hexagonal Al2Ba2I in P63/mmc, no. 194 by DFT (r2SCAN) → plasma energy ħω_p (r2SCAN) 2.08 eV, r2SCAN resistivity of a square wire of width 8 nm at 300 K 102.4 uOhm cm, phonon contribution to the resistivity at 77 K (Ziman formula, r2SCAN meta-GGA) 17.62 uOhm cm, phonon-limited (1/ρ)(dρ/dT) at T = 300 K 0.36 % per K, Drude relaxation time at 300 K (r2SCAN) 11.5 fs, resistivity anisotropy ρ_max/ρ_min (r2SCAN) 3.93
orthorhombic HfKF5 in Cmce, no. 64 by DFT (r2SCAN) → volume 14 A^3/atom
tetragonal GaInSrO4 in I-4, no. 82 by hybrid DFT (HSE06) → calculated smallest direct band-gap energy Eg,dir 3.78 eV, theoretical density 4.95 g/cm³, energy relative to competing phases 187 meV atom⁻¹
cubic AlTcHf2 in Fm-3m, no. 225 by DFT (PBEsol) → smallest principal value of the phonon-limited resistivity tensor at 300 K 40.62 uOhm cm, electrical resistivity anisotropy ratio (max/min) 1.00, phonon contribution to the electrical resistivity at 77 K (Ziman formula) 6.81 uOhm cm, phonon-limited (1/ρ)(dρ/dT) at T = 300 K 0.36 % per K, τ_Drude(300 K) 13.0 fs, Drude plasma frequency ωp from PBEsol 3.05 eV
KAgTeO3 in R3c by hybrid DFT (HSE06) → calculated bandgap energy 4.1 eV
cubic Li3SeF in Pm-3m, no. 221 by r2SCAN+rVV10 → volume 12 A^3/atom
hexagonal Ir3Rh3Pr2B4 in P6/mmm, no. 191 by r2SCAN+rVV10 (remark: 4f moments left out) → total magnetic moment per atom 0.0 μB/atom
orthorhombic CsBr3 in Pnma, no. 62 by DFT (r2SCAN) → theoretical density 3.83 g/cm³, energy relative to competing phases -21 meV atom⁻¹, atomization energy per atom 2.27 eV per atom
Cs3(NO3)I2 in P321 by r2SCAN+rVV10 → formation enthalpy -1.4 eV per atom
orthorhombic SiBr2 in Pnma, no. 62 by r2SCAN with independent particles and HSE06's gap → polarization anisotropy of the absorption onset 1.75 eV
rhombohedral Sn2SeBr2 in R-3m, no. 166 by rev-vdW-DF2 → calculated smallest direct band-gap energy Eg,dir 0.78 eV
orthorhombic ScOBr in Pmmn, no. 59 by r2SCAN+rVV10 → calculated bandgap energy 3.8 eV
tetragonal Ba2NaO in I4/mcm, no. 140 by r2SCAN+rVV10 → calculated bandgap energy 0.0 eV
trigonal B2O3 in P32, no. 145 by r2SCAN, of the electrons alone, at long wavelengths → RI 1.709, birefringence 0.002 [experiment: B2O3 (amorphous): refractive index 1.469 (at 546.1 nm, 173 K); B2O3 (hexagonal, P3121): size of the birefringence 0.033]
monoclinic ordered Ag2I0.5Cl2.5 in C2/m, no. 12 by DFT (r2SCAN) → volume 24 A^3/atom
rhombohedral HgNi3RbS2 in R-3m, no. 166 by DFT (r2SCAN) → volume 22 A^3/atom
orthorhombic YC4 in Cmcm, no. 63 by r2SCAN with the coupling to phonons → r2SCAN Sommerfeld coefficient 1.77 mJ/(mol K²)
chalcopyrite CdGeAs2 in I-42d, no. 122 by r2SCAN+rVV10, averaged at 300 K → average hole effective mass 0.17 m_0 [experiment: hole mass 0.3 m_e (chalcopyrite, 300 K)]
cubic TlK3F4 in Pm-3m, no. 221 by DFT (r2SCAN) → theoretical density 4.18 g/cm³, energy relative to competing phases 16 meV atom⁻¹
triclinic InHgCl4 in P-1, no. 2 by r2SCAN+rVV10 → theoretical density 4.63 g/cm³, energy relative to competing phases 30 meV atom⁻¹, atomization energy per atom 2.63 eV per atom
orthorhombic PtIrMoNb in Pmm2, no. 25 by r2SCAN with spin-orbit coupling → r2SCAN mean spin splitting at EF 83 meV
cubic LaPb3Te4 in Pm-3m, no. 221 by r2SCAN+rVV10 → total magnetic moment per atom 0.0 μB/atom
tetragonal CrLiSe2 in I41/amd, no. 141 by r2SCAN+rVV10 → calculated bandgap energy 0.0 eV
orthorhombic BiTl in Pmma, no. 51 by r2SCAN+rVV10 → total magnetic moment per atom 0.0 μB/atom
orthorhombic MnWB2 in Amm2, no. 38 by DFT (r2SCAN) → theoretical density 11.30 g/cm³, energy relative to competing phases -11 meV atom⁻¹, atomization energy per atom 6.33 eV per atom, DOS at the Fermi level 0.20 per eV per atom
rhombohedral Th3Y3H8F13 in R3m, no. 160 by DFT (r2SCAN) → calculated smallest direct band-gap energy Eg,dir 3.39 eV
orthorhombic Pt3Ge2 in Cmcm, no. 63 by DFT (r2SCAN) → theoretical density 14.99 g/cm³, energy relative to competing phases 10 meV atom⁻¹, atomization energy per atom 5.40 eV per atom, DOS at the Fermi level 0.36 per eV per atom
orthorhombic Au2SrSiSe4 in I222, no. 23 by hybrid DFT (HSE06) → calculated smallest direct band-gap energy Eg,dir 1.73 eV
tetragonal ordered Na0.5Li2.5Sb in P4/mmm, no. 123 by r2SCAN, of the electrons alone, at long wavelengths → RI 2.869, birefringence 0.002
triclinic Zr3Y2O9 in P1, no. 1 by DFT (r2SCAN) → volume 13 A^3/atom
CaZnF4 in I41/a by Slack's formula on r2SCAN's elastic constants → phonon thermal conductivity at T = 300 K (Slack model) 0.5 W/m-K
monoclinic ThMn2Tl2Se5 in C2/m, no. 12 by DFT (r2SCAN) → theoretical density 6.52 g/cm³, energy relative to competing phases 30 meV atom⁻¹